Calculated properties

the gas-phase ligand-exchange reaction Ti(N(CH₃)₂)4 + SiH₂I₂ → Ti(N(CH₃)₂)3I + SiH₂IN(CH₃)₂ was studied in ωB97X-D3(BJ), where its reaction entropy change ΔS at 298 K and a pressure of 1 bar equals -5.5 J/(mol K) and its zero-point energy correction to the reaction enthalpy equals 7.3 kJ mol⁻¹. the gas-phase conversion of Cu(acac) to CuH(SiHCl₂)(acac) by oxidative addition of SiH₂Cl₂ (acac: acetylacetonate) was studied in ωB97X-D3(BJ) (remark: a species has a lower, rearranged form; a species is a high-lying triplet, not what would really form), where its reaction entropy change ΔS at 298 K and a pressure of 1 bar equals -139.8 J/(mol K) and its zero-point energy correction to the reaction enthalpy equals -4.1 kJ mol⁻¹. the gas-phase protolysis Ta((CH3)3CN)(N(CH3)2)3 + HI → Ta((CH3)3CN)(N(CH3)2)2I + HN(CH3)2 was studied in ωB97X-D3(BJ), where its reaction entropy change ΔS at 298 K and a pressure of 1 bar equals 27.4 J/(mol K) and its zero-point energy correction to the reaction enthalpy equals 17.7 kJ mol⁻¹. Within ωB97X-D3(BJ), the gas-phase reaction HCl + SiH(OSiH3)3 → H2 + SiCl(OSiH3)3 (second reactant: a molecular model of a hydride; surface modeled: silica) is found to have a reaction entropy change ΔS at 298 K and a pressure of 1 bar of -14.4 J/(mol K). the bimolecular gas-phase exchange RhF₆ + Zn(C₂H₅)₂ → Rh(C₂H₅)F₅ + Zn(C₂H₅)F was studied in ωB97X-D3(BJ) (remark: a species has a lower, rearranged form; a species is a high-lying quartet, not what would really form), where its reaction entropy change ΔS at 298 K and a pressure of 1 bar equals 33.3 J/(mol K) and its zero-point energy correction to the reaction enthalpy equals -4.7 kJ mol⁻¹. Within ωB97X-D3(BJ), the protonolysis reaction BCl₂I(g) + HI(g) → BClI₂(g) + HCl(g) is found to have a reaction entropy change ΔS at 298 K and a pressure of 1 bar of -0.5 J/(mol K) and a zero-point energy correction to the reaction enthalpy of 1.3 kJ mol⁻¹. the gas-phase ligand exchange BBr3 + Al(N(CH3)2)3 → BBr2N(CH3)2 + Al(N(CH3)2)2Br was studied in ωB97X-D3(BJ), where its reaction entropy change ΔS at 298 K and a pressure of 1 bar equals 18.2 J/(mol K) and its zero-point energy correction to the reaction enthalpy equals 6.4 kJ mol⁻¹. the gas-phase ligand-exchange reaction VCl₄ + SiH₃N(CH₃)₂ → V(N(CH₃)₂)Cl₃ + SiH₃Cl was studied in ωB97X-D3(BJ), where its reaction entropy change ΔS at 298 K and a pressure of 1 bar equals 5.1 J/(mol K) and its zero-point energy correction to the reaction enthalpy equals -0.6 kJ mol⁻¹. the bimolecular gas-phase exchange AlH₂(CH₃) + BH₃ → AlH₃ + BH₂CH₃ was studied in ωB97X-D3(BJ), where its reaction entropy change ΔS at 298 K and a pressure of 1 bar equals -3.7 J/(mol K) and its zero-point energy correction to the reaction enthalpy equals 0.4 kJ mol⁻¹. the gas-phase reaction WF6 + Si(NH2)(OSiH3)3 → W(NH2)F5 + SiF(OSiH3)3 (second reactant: a molecular model of an amino group on oxide; surface modeled: silicon oxynitride) was studied in ωB97X-D3(BJ), where its reaction entropy change ΔS at 298 K and a pressure of 1 bar equals 3.9 J/(mol K) and its zero-point energy correction to the reaction enthalpy equals 2.2 kJ mol⁻¹. Within ωB97X-D3(BJ), the gas-phase ligand exchange Ru(C2H5)Cp(CO)2 + SiH2I2 → RuCpI(CO)2 + SiH2ICH2CH3 is found to have a reaction entropy change ΔS at 298 K and a pressure of 1 bar of 10.9 J/(mol K) and a zero-point energy correction to the reaction enthalpy of -0.2 kJ mol⁻¹. Within ωB97X-D3(BJ), the protonolysis reaction Hf(CH₃O)₄(g) + HI(g) → Hf(CH₃O)₃I(g) + CH₃OH(g) is found to have a reaction entropy change ΔS at 298 K and a pressure of 1 bar of 12.6 J/(mol K) and a zero-point energy correction to the reaction enthalpy of 15.5 kJ mol⁻¹. Within ωB97X-D3(BJ), the gas-phase ligand exchange GeH4 + Al(CH3)2Cl → GeH3Cl + AlH(CH3)2 is found to have a reaction entropy change ΔS at 298 K and a pressure of 1 bar of 14.5 J/(mol K) and a zero-point energy correction to the reaction enthalpy of -1.5 kJ mol⁻¹. the gas-phase protolysis NbH3Cl2 + H2 → NbH4Cl + HCl was studied in ωB97X-D3(BJ), where its reaction entropy change ΔS at 298 K and a pressure of 1 bar equals 32.6 J/(mol K) and its zero-point energy correction to the reaction enthalpy equals 1.9 kJ mol⁻¹. Within ωB97X-D3(BJ), the gas-phase oxidative addition Ru(cod)(CO)2 + CH3CH2I → Ru(C2H5)(cod)I(CO)2 (cod: 1,5-cyclooctadiene) is found to have a reaction entropy change ΔS at 298 K and a pressure of 1 bar of -196.9 J/(mol K) and a zero-point energy correction to the reaction enthalpy of 9.0 kJ mol⁻¹. the gas-phase addition W((CH3)3CN)2(N(CH3)2)2 + H2 → WH((CH3)3CNH)((CH3)3CN)(N(CH3)2)2 was studied in ωB97X-D3(BJ), where its reaction entropy change ΔS at 298 K and a pressure of 1 bar equals -126.6 J/(mol K) and its zero-point energy correction to the reaction enthalpy equals 26.5 kJ mol⁻¹.